DFT results

LDA predicts that polar o-ZrO2 co-doped with cation-site Al (3.12%) and anion-site F (1.56%) (stress-free, one quasi-random Zr31AlO63F cell) has a mean static permittivity (at fixed strain) of 24.3, a static permittivity along the long axis a (at fixed strain) of 20.6, a static permittivity along b (at fixed strain) of 26.3 and a static permittivity along the polar axis c (at fixed strain) of 26.0.

LDA predicts that monoclinic (P21/c) ZrO2 with Ca on 3.12% of the cation sites and Mo on 3.12% of the cation sites (stress-free, one quasi-random Zr30CaMoO64 cell) has a mean static permittivity (at fixed strain) of 20.2, a lowest principal static permittivity (at fixed strain) of 16.4, a middle principal static permittivity (at fixed strain) of 21.2 and a highest principal static permittivity (at fixed strain) of 23.1.

LDA gives a rutile TiO2 supercell (16 formula units) with 1 Ca and 2 Ta substituting for Ti atoms (lowest arrangement found, stress-free, space group P1, the ideal rutile cell's axes a ≤ b, single domain at 0 K and fixed strain) (remark: the same calculation in r2SCAN+rVV10 missed its lab check; the rutile cell can't hold a distortion that may lower it; functionals disagree on how polar it is; the cell is polar, so this may be a frozen ferroelectric's response; undoped rutile TiO2 comes out much too soft) a mean static permittivity of 275, a static permittivity along a of 282, a static permittivity along b of 256 and a static permittivity along c of 285.

LDA predicts that tetragonal-phase HfO2 (P42/nmc) with substitutional nitrogen on 3.12% of the anion sublattice and 1.56% of oxygen sites left empty as compensating vacancies (clamped to the polar phase's (111) plane at -2% biaxial strain, in its own lowest orientation, Hf32O61N2 cell) (remark: the same calculation in r2SCAN+rVV10 missed its lab check; the tetragonal cell is distorted, and is tetragonal only on average) has a mean static permittivity (at fixed strain) of 34.3, a static permittivity normal to the film (at fixed strain, with its fourfold axis at about 55° to the film's normal) of 37.9, a lowest principal static permittivity (at fixed strain) of 20.1, a middle principal static permittivity (at fixed strain) of 35.7 and a highest principal static permittivity (at fixed strain) of 47.1.

r2SCAN+rVV10 gives tetragonal P42/nmc HfO2 with Ti substituting 12.5% of the cations (stress-free, one quasi-random Hf28Ti4O64 cell) (remark: this method missed its lab check; the tetragonal cell is distorted, and is tetragonal only on average; the cell is held, and may deform if free; linear only in small fields; the atoms moved further after the cell was relaxed, which leaves some stress) a mean static permittivity (at fixed strain) of 49.9, a lowest principal static permittivity (at fixed strain) of 18.8, a middle principal static permittivity (at fixed strain) of 56.2 and a highest principal static permittivity (at fixed strain) of 74.8.

r2SCAN+rVV10 gives Mg-doped tetragonal (P42/nmc) ZrO2 with Mg on 3.12% of cation sites and compensating vacancies on 1.56% of O sites (clamped to the polar phase's (111) plane at -2% biaxial strain, in its own lowest orientation, one quasi-random Zr31MgO63 cell) (remark: this method missed its lab check) a mean static permittivity (at fixed strain) of 47.4, a static permittivity normal to the film (at fixed strain, with its fourfold axis at about 55° to the film's normal) of 66.4, a lowest principal static permittivity (at fixed strain) of 19.0, a middle principal static permittivity (at fixed strain) of 38.1 and a highest principal static permittivity (at fixed strain) of 85.0.

LDA predicts that TiO2:Al (rutile, 2 Al_Ti + 1 V_O in 8 f.u.) (lowest arrangement found, (101) film at +1% biaxial strain, space group P1, the ideal rutile cell's axes, single domain at 0 K and fixed strain) (remark: the same calculation in r2SCAN+rVV10 missed its lab check; undoped rutile TiO2 comes out much too soft) has a mean static permittivity of 44.0, a static permittivity normal to the film of 60.1, a static permittivity along a of 29.6, a static permittivity along b of 30.1 and a static permittivity along c of 72.5.

r2SCAN predicts that tetragonal (P42/nmc) HfO2 with Mg on 3.12% of the cation sites and compensating vacancies on 1.56% of the O sites (clamped to the polar phase's (111) plane at +1% biaxial strain, in its own lowest orientation, one quasi-random Hf31MgO63 cell) (remark: the same calculation in r2SCAN+rVV10 missed its lab check; the tetragonal cell is distorted, and is tetragonal only on average) has a mean static permittivity (at fixed strain) of 30.3, a static permittivity normal to the film (at fixed strain, with its fourfold axis at about 55° to the film's normal) of 33.7, a lowest principal static permittivity (at fixed strain) of 19.2, a middle principal static permittivity (at fixed strain) of 30.6 and a highest principal static permittivity (at fixed strain) of 41.0.

HSE06 gives Hf0.25Zr0.75O2 (polar orthorhombic Pca2₁) doped with Sc on 6.25% of the cation sublattice and charge-balanced by vacancies on 1.56% of O sites (stress-free, one quasi-random Zr23Hf7Sc2O63 cell) a mean static permittivity (at fixed strain) of 23.6, a static permittivity along the long axis a (at fixed strain) of 20.2, a static permittivity along b (at fixed strain) of 24.8 and a static permittivity along the polar axis c (at fixed strain) of 25.6.

LDA predicts that the monoclinic polymorph of Hf0.5Zr0.5O2 (space group P21/c) (clamped to the polar phase's (001) plane at +1% biaxial strain, in its own lowest orientation, one quasi-random Hf16Zr16O64 cell) (remark: not checked against measurements) has a mean static permittivity (at fixed strain) of 19.1, a static permittivity normal to the film (at fixed strain, with its long axis along the film's normal and its twofold axis in the film's plane) of 15.5, a mean optical permittivity of 5.17, a lowest principal static permittivity (at fixed strain) of 15.3, a middle principal static permittivity (at fixed strain) of 20.3 and a highest principal static permittivity (at fixed strain) of 21.6.

PBEsol predicts that SrTiO3 perovskite (1 Y replacing Ti, 1 H interstitial, 8-f.u. cell) (lowest arrangement found, stress-free, space group P1, pseudocubic axes a ≤ b ≤ c, single domain at 0 K and fixed strain) (remark: the same calculation in r2SCAN+rVV10 missed its lab check; the cell is polar, so this may be a frozen ferroelectric's response; omits the quantum motion that keeps real SrTiO3 non-polar) has a mean static permittivity of 60.6, a static permittivity along a of 65.5, a static permittivity along b of 79.9 and a static permittivity along c of 36.4.

PBEsol gives Hf0.5Zr0.5O2 (polar orthorhombic Pca2₁) doped with Gd on 6.25% of the cation sublattice and charge-balanced by vacancies on 1.56% of O sites (stress-free, one quasi-random Hf15Zr15Gd2O63 cell) a mean static permittivity (at fixed strain) of 24.4, a static permittivity along the long axis a (at fixed strain) of 21.2, a static permittivity along b (at fixed strain) of 26.1 and a static permittivity along the polar axis c (at fixed strain) of 25.8.